Simulation summary

LAK run on cubic ordered Ta0.25Nb0.75C in Pm-3m finished: ΔEf = -0.65 eV per atom